DFT results

Ti₂WGe₆ [#21] was studied in MACE-MPA-0 (machine-learned potential), where its energy of formation equals -0.27 eV per atom.
CrVS4 [P-6m2] was studied in PBEsol, where its density of states within about 0.2 eV of the Fermi level equals 0.474 states/eV per atom, its spin polarisation near the Fermi level equals -9.51 % and its largest spin moment on one atom equals 0.215 μB.
TiMoCSn [#25] was studied in PBEsol, where its density of states within about 0.2 eV of the Fermi level equals 1.109 states/eV per atom.
Within PBE, LiZnB₂ [#187] is found to have an energy of formation of 0.12 eV per atom.
Within PET-MAD-S 1.6 (machine-learned potential), YLuN2 [P4/mmm] is found to have a volume of 14.0 Å³ per atom.
Cd₂Zn₂S₃Se [#156] (under biaxial strain of +3% in the (0001) plane) was studied in PBE0@PBE, where its calculated band gap equals 2.92 eV.
Within PBE, AlCNi₃ [#221] (under biaxial strain of -0.75% in the (001) plane) is found to have a density of 6.716 g/cm³, a mean distance to the nearest neighbour of 2.032 Å, a shortest distance from Ni to its first shell of neighbours of 1.873 Å, a longest distance from Ni to its first shell of neighbours of 1.896 Å and a strain normal to the (001) plane of 0.481 %.
A 2D sheet of LaTe₂I₂ was studied in r²SCAN, where its ionization potential equals 5.95 eV.
Within r²SCAN, W3Mo5N8 [P-3m1] (at 3 GPa) is found to have a change in volume of -0.781 %.
Within rev-vdW-DF2, SnGeSSe [#6] (under biaxial strain of -2% in the (001) plane) is found to have a hole mass (harmonic mean over directions) of 0.403 m_e, an energy relative to the unstrained cell of 5.869 meV/atom and a mean in-plane stress, positive in tension of -1.934 GPa.
Within PBE, Mg₃PAs [#67] (under biaxial strain of -3% in the (100) plane) is found to have a volume of 21.9 Å³ per atom.
TiCuInAl [#99] was studied in PBE, where its density equals 6.368 g/cm³, its mean distance to the nearest neighbour equals 2.696 Å, its lattice constant a equals 2.996 Å, its lattice constant c equals 7.357 Å and its mean distance from the Ti site to its 13 nearest neighbours equals 2.963 Å.